Computed values

SevenNet-0+D3(BJ) (machine-learned potential) predicts that monoclinic Si3GeO8 in P2 has a mean atomic volume of 8.1 Å³ per atom. r²SCAN predicts that Co2PtNi4 in C2/m has a net spin moment of 0.98 μB per atom. GGA-PBE predicts that the (001) surface of orthorhombic PtCo2Si6 (platinum cobalt silicide) in Immm (5.7 Å thick) (remark: doubtful: it includes the strain energy of another functional's geometry) has an E_surf of 1.68 J/m^2. GGA-PBE predicts that the (11-20) surface of trigonal CdZnTe2 (cadmium zinc telluride) in P3m1 (9.0 Å thick) has an ionisation energy of 5.41 eV. GGA-PBE gives a neutral native oxygen interstitial in cassiterite (SnO2) (in the tin-rich limit, using a cell of 24 atoms) (remark: doubtful: it includes the strain energy of another functional's geometry) a defect formation energy of 5.09 eV. GGA-PBEsol predicts that tetragonal CoNiSi4 (cobalt nickel silicide) in P4/mmm has a formation enthalpy of -0.54 eV per atom. HSE gives a substitutional lead impurity at the iron site in rhombohedral Fe2O3 (iron oxide) in R-3c (site fraction 1/16) a total spin moment m_s of the cell of 26 Bohr magnetons and a maximum atom-resolved spin moment of 3.853 Bohr magnetons. optB88-vdW predicts that a substitutional silicon impurity at the carbon site in rhombohedral Hf5C2N3 in R-3m (16.7% Si substitution) has an electronic DOS in a window of about ±0.4 eV centered on the Fermi energy of 0.255 states/eV per atom. GGA-PBEsol gives W substituting for Ta in TaPbSe2 in P-6m2 (25% W) an electronic DOS in a window of about ±0.4 eV centered on the Fermi energy of 0.259 states/eV per atom. GGA-PBEsol gives the (111) surface of body-centered cubic Mo (4.5 Å thick) a mean distance to the closest neighbouring atom of 2.451 Å, a separation of the film's two opposite outermost atomic planes of 3.096 Å and a separation of the closest pair of atoms of 2.390 Å. DFT-LDA gives the (11-20) surface of rhombohedral Ti2NP in R-3m (7.9 Å thick) a theoretical E_g of 0.00 eV. HSE predicts that Ba4HfZrSn2O12 in I4/mmm has a theoretical E_g of 3.53 eV. When GeO2 (amorphous) is measured, the optical gap is 5.6 eV (absorption edge, fused glass). rVV10 predicts that triclinic GeO2 in P1 has a theoretical E_g of 3.47 eV. r²SCAN gives Ti2InC MAX phase an electronic DOS in a window of about ±0.2 eV centered on the Fermi energy of 0.285 states/eV per atom. PW91 gives a substitutional phosphorus impurity in a sheet of C (3.12% P substitution) an ionisation energy of 4.47 eV. r²SCAN predicts that Br substituting for S in a sheet of WS2 (1 in 24) has a length of lattice vector a of 3.198 Å, a thickness excluding van der Waals radii of 3.401 Å, a ⟨d_NN⟩ (dopant site, 3-fold coordination) of 2.646 Å and an areal strain based on area per atom of 0.977 %. PBE+D3(BJ) predicts that orthorhombic Mo2S3Te in Imm2 has a length of lattice vector a of 3.233 Å, a cell length b of 25.42 Å and a length of lattice vector c of 5.566 Å. PET-OMat-S+D3(BJ) (machine-learned potential) predicts that orthorhombic GaIn3Sb3As in Aem2 has a formation enthalpy of -0.07 eV per atom. DFT-LDA predicts that a substitutional gallium impurity at the aluminum site in trigonal Ti4Al2CN in P-3m1 (site fraction 1/8) has an electronic DOS in a window of about ±0.4 eV centered on the Fermi energy of 0.432 states/eV per atom. AM05 predicts that orthorhombic Ba2HfZrS3O3 in Cmmm (remark: doubtful: it includes the strain energy of another functional's geometry) has an alloy formation enthalpy from the P4/mmm parent compounds Ba2HfZrO6 and Ba2HfZrS6 of 183.1 meV atom⁻¹. GGA-PBEsol gives tetragonal CSi3 in P-4m2 a length of lattice vector a of 3.411 Å and a length of lattice vector c of 5.011 Å. PBEsol+U predicts that the (100) surface of TiSnO4 in I-4m2 (3.9 Å film) has an ionisation energy of 7.76 eV. PBE+D4 gives a substitutional carbon impurity at the nitrogen site (next to 1 Si) in rhombohedral ZnSiN2 in R3m (ε_biaxial = -1.2%, strain plane (0001) in the ordered-cell basis, C doping level 12.5%) (remark: doubtful) a total spin moment m_s of the cell of 0.424 Bohr magnetons and a maximum atom-resolved spin moment of 0.209 Bohr magnetons. When bulk GeSe2 (amorphous) is measured, the optical gap is 2.2 eV (optical absorption). HSE06@PBE predicts that the (110) surface of cristobalite-like GeSe2 in I-42d (14.3 Å film) has a theoretical E_g of 2.28 eV.